First-principles data

When a Cs2P3(001) slab (Fmmm, #69) (outermost layer a half layer of Cs, subsurface P, from the bulk band edges) is calculated with HSE06 (remark: The ionisation energy lies outside the usual range, so it may be wrong), the EA is 0.20 eV.
We ran r2SCAN+rVV10 with HSE06 band edges on a S vacancy (V(S)) in WMo2Se2S4 (P3m1, #156) (on the 1b lattice site, (x, y, z) = (1/3, 2/3, 0.42)) and found that its unpaired electron count at charge 0 is 0.00 and its unpaired electron count at charge -1 is 1.
When Sn at infinite dilution in B2 nickel monoaluminide is calculated with r2SCAN (remark: it replaces Al; with a chemical potential of -1.14 eV for the replaced atom), the heat of solution ΔH_sol from the pure element is 0.62 eV.
When a self-trapped hole in Y2TeSe2 (Immm) is calculated with r2SCAN+rVV10, the self-trapping energy is 0.01 eV, the level position above the VBM is 0.40 eV, the strain energy of the distorted lattice is 0.39 eV and the hopping barrier is 0.01 eV.
We ran r2SCAN on the (0001) surface of NiAs-type PtSn (P63/mmc) (ending in half a plane of Sn over Pt) and found that its average surface stress (f_xx + f_yy)/2 (positive in tension) is 1.2 N/m.
When a C14 Laves phase TaCo2(10-11) slab (outermost layer 2 Co, subsurface Co and, on the other side, outermost layer Ta, subsurface TaCo) is calculated with r2SCAN, the averaged surface energy E_surf is 2.92 J m⁻² and the tensile surface stress averaged over both faces and all in-plane directions is 2.0 N/m.
We ran r2SCAN+rVV10 on a Mo2SeS3(0001) slab (P-6m2, #187) (outermost layer Se, subsurface Mo, from the bulk band edges) and found that its EA is 4.49 eV.
When a S antisite on the Bi site (S(Bi)) in AgBiS2 (silver bismuth disulfide) (R-3m, #166) is calculated with r2SCAN with HSE06 band edges (remark: further charges may be stable), the trap level E_t − E_v (0/-) is 0.11 eV and the trap depth E_c − E_t (0/-) is 1.00 eV.
We ran r2SCAN on a ScVPt2Sn2(001) slab (Pmn21, #31) (outermost layer a half layer of Pt, subsurface ScVSn2, from the bulk band edges) and found that its ionization potential is 4.20 eV.
When the random-alloy phase of PbZr0.75Hf0.25O3 (Pbam, #55) is calculated with r2SCAN, the average Zr–O nearest-neighbor distance is 2.11 Å and the average Hf–O nearest-neighbor distance is 2.10 Å.
When S on Cd's site in Mg2CdS3 (Fdd2) is calculated with r2SCAN with HSE06 band edges, the spectral width of the emission at T = 300 K (h⁺ capture, initial q = -1) is 0.56 eV.
When Cd4Te3Se (P-43m, #215) is calculated with r2SCAN+rVV10 with HSE06 band edges, the p-type pinning energy E_pin(p) − E_VBM is -0.21 eV and the n-type pinning energy below the conduction band minimum is -0.52 eV.